Calculated properties

Crystal & Space group & Case & Theory & Remark & Result \\
\hline
4H-silicon carbide & P6₃mc, hexagonal & Cl-on-C substitution next to C on the Si site (ClC–CSi), 4H structure, charge state +3, at the silicon site coordinated by 4 C at 1.88 to 1.89 Å and the carbon site coordinated by 4 Si at 1.88 to 1.90 Å & r2SCAN meta-GGA & such values missed their lab check; the frozen core may make Si's shifts 10 to 20% too large & initial-state Si 2p binding-energy shift from the perfect crystal (mean over 3 atoms 2.9 Å from the defect's centre) 1.91 eV; initial-state Si 2p binding-energy shift from the perfect crystal (mean over 4 atoms 3.1 Å from the defect's centre) 1.25 eV; initial-state Si 2p binding-energy shift from the perfect crystal (mean over 3 atoms 3.7 Å from the defect's centre) 1.11 eV \\
zircon-type hafnium orthosilicate & - & P-on-Si substitution next to a La-on-Hf substitution (PSi–LaHf), net charge -2 e & r2SCAN meta-GGA & such values missed their lab check; the frozen core may make Si's shifts 10 to 20% too large & initial-state Si 2p binding-energy shift from the perfect crystal (one atom 3.1 Å from the defect's centre) -0.48 eV \\